Calculated properties

GaAlB2N4 [R3m], at 6 GPa / r²SCAN (remark: without LO-TO splitting) / highest-frequency Γ mode without LO–TO splitting 1183 cm-1
SrPdAuSi₂ (strontium palladium gold silicide) [No. 119], -1.2% axial strain in the [110] direction / GGA-PBEsol (remark: without LO-TO splitting) / highest-frequency Γ mode without LO–TO splitting 355 cm-1
MgIrGa [I4mm], +2% biaxial strain in the (001) plane, other dimensions held / r²SCAN (remark: without LO-TO splitting) / highest-frequency Γ mode without LO–TO splitting 308 cm-1
tetragonal Ag₂CdI₄ [No. 121], under biaxial strain of -1.2% in the (100) plane / GFN1-xTB (tight binding) (remark: without LO-TO splitting) / highest-frequency Γ mode without LO–TO splitting 157 cm-1
AsIn₄P₃ [No. 221], -1% axial strain in the [110] direction / HSE (remark: without LO-TO splitting) / highest-frequency Γ mode without LO–TO splitting 260 cm-1
α-OsP4 [P21/c] / LDA (remark: without LO-TO splitting) / highest-frequency Γ mode without LO–TO splitting 526 cm-1
AlGa2NAs2 [Imm2], +1.5% uniaxial strain along [100] / r²SCAN (remark: without LO-TO splitting) / highest-frequency Γ mode without LO–TO splitting 465 cm-1
intermetallic MnAgZnIn [No. 99] / r²SCAN (remark: without LO-TO splitting) / highest-frequency Γ mode without LO–TO splitting 193 cm-1
HfNbC₂ (hafnium niobium carbide) [No. 123] / GGA-PBEsol (remark: without LO-TO splitting) / highest-frequency Γ mode without LO–TO splitting 629 cm-1
InGa₃As₄ (indium gallium arsenide) [No. 25], under biaxial strain of -0.5% in the (010) plane / r²SCAN (remark: without LO-TO splitting) / highest-frequency Γ mode without LO–TO splitting 267 cm-1
LaAu2Zn2 [I4/mmm], +1.5% uniaxial strain along [001] / HSE (remark: without LO-TO splitting) / highest-frequency Γ mode without LO–TO splitting 157 cm-1
TiNiGe (titanium nickel germanide) [No. 62], +1% axial strain in the [010] direction / MACE-MPA-0 (machine-learned potential) (remark: without LO-TO splitting) / highest-frequency Γ mode without LO–TO splitting 280 cm-1
MgFeNi₂C (magnesium iron nickel carbide) [No. 123] / GGA-PBEsol (remark: without LO-TO splitting) / highest-frequency Γ mode without LO–TO splitting 619 cm-1
Bi₂O₂Te [No. 139], under biaxial strain of -0.8% in the (110) plane / HSE (remark: without LO-TO splitting) / highest-frequency Γ mode without LO–TO splitting 411 cm-1
intermetallic MgTiGa₂ [No. 123] / r²SCAN (remark: without LO-TO splitting) / highest-frequency Γ mode without LO–TO splitting 328 cm-1
intermetallic Ir₃PtSn₈ [No. 221] / r²SCAN (remark: without LO-TO splitting) / highest-frequency Γ mode without LO–TO splitting 180 cm-1